First-principles data

1. CoAlCl₆ [C2/m]: SCAN+rVV10 (remark: doubtful: it includes the strain energy of another functional's geometry) energy relative to the ordered C2 structure 0.302 meV/atom
2. ordered LiAlSe₀.₅S₁.₅ [P1], P1 ordered phase, 58% dissimilar pairs: DFT-HSE06 energy relative to the ordered C2 structure 80.79 meV/atom
3. ordered AgAlS₀.₅Te₁.₅ [P1], P1 ordered phase, 50% dissimilar pairs: RPA@r²SCAN energy relative to the ordered C2 structure -0.038 meV/atom
4. As₂SO₂ [P1], P1 ordered phase, 44% dissimilar pairs: PBEsol+D3(BJ) (remark: doubtful: it includes the strain energy of another functional's geometry) energy relative to the ordered C2 structure -19.39 meV/atom
5. Cu2CdSnS2Se2 [P1], P1 order with 67% unlike pairs: DFT-HSE06 (remark: doubtful: it includes the strain energy of another functional's geometry) energy relative to the ordered C2 structure 9.142 meV/atom
6. ordered ZnSiP₀.₅SbAs₀.₅ [P1], P1 ordered phase, 50% dissimilar pairs: HSE12 (remark: doubtful: it includes the strain energy of another functional's geometry) energy relative to the ordered C2 structure -2.486 meV/atom
7. CuAgCdSiSe₂Te₂ [Ama2]: DFT-PBEsol energy relative to the ordered C2 structure 7.433 meV/atom
8. Ag₂HgGeSe₂Te₂ [P1], P1 ordered phase, 67% dissimilar pairs: DFT-r2SCAN (remark: doubtful: it includes the strain energy of another functional's geometry) energy relative to the ordered C2 structure -2.923 meV/atom
9. MgCdZnSe₂S [P1], P1 ordered phase, 50% dissimilar pairs: DFT-PBEsol energy relative to the ordered C2 structure -0.909 meV/atom
10. SrAg₂GeS₂Se₂ [P1], P1 ordered phase, 50% dissimilar pairs: DFT-PBEsol energy relative to the ordered C2 structure 0.659 meV/atom
11. Mg2Sn2PAs3 [Cc]: DFT-HSE06 (remark: doubtful: it includes the strain energy of another functional's geometry) energy relative to the ordered C2 structure 40.45 meV/atom
12. SrYLuF₈ [C2/m]: SOGGA11 (remark: doubtful: it includes the strain energy of another functional's geometry) energy relative to the ordered C2 structure -0.276 meV/atom
13. Ag₂HgSnS₂Se₂ [P1], P1 ordered phase, 67% dissimilar pairs: DFT-r2SCAN energy relative to the ordered C2 structure 24.42 meV/atom
14. ordered Hg₀.₂Zn₀.₄Cd₀.₄S₀.₂Te₀.₈ [P1], P1 ordered phase, 67% dissimilar pairs: DFT-PBEsol energy relative to the ordered C2 structure -0.685 meV/atom
15. MgLi₂SiS₂Se₂ [Pm], Pm ordered phase, 58% dissimilar pairs: DFT-r2SCAN (remark: doubtful: it includes the strain energy of another functional's geometry) energy relative to the ordered C2 structure 3.178 meV/atom
16. Ca₂FeRu₃Si₂P₂ [Ima2]: WC (remark: doubtful: it includes the strain energy of another functional's geometry) energy relative to the ordered C2 structure -3.764 meV/atom
17. YScN₂ [C2/m]: DFT-HSE06 (remark: doubtful: it includes the strain energy of another functional's geometry) energy relative to the ordered C2 structure -0.426 meV/atom
18. ordered CuGaSe₀.₅Te₁.₅ [Fmm2]: DFT-r2SCAN energy relative to the ordered C2 structure 9.032 meV/atom
19. ordered LiIn₀.₅Ga₀.₅SeTe [Aem2]: DFT-PBEsol energy relative to the ordered C2 structure 36.61 meV/atom
20. ordered BeGeP₀.₅Sb₀.₅As [Pm], P1 ordered phase, 50% dissimilar pairs: DFT-PBEsol (remark: doubtful: it relaxed to a cell whose proportions differ from the given one's by over 8%) energy relative to the ordered C2 structure 50.15 meV/atom
21. Cu₂ZnSnSe₂Te₂ [P1], P1 ordered phase, 67% dissimilar pairs: DFT-r2SCAN (remark: doubtful: it includes the strain energy of another functional's geometry) energy relative to the ordered C2 structure -3.649 meV/atom
22. Zn2Cd2S2SeTe [Ama2]: PBE0 (remark: doubtful: it includes the strain energy of another functional's geometry) energy relative to the ordered C2 structure 16.28 meV/atom